Simulation summary

formula	symmetry	theory	energy of formation [eV/atom]
In3Au6BiSb2	Cm	DFT-r2SCAN	-0.10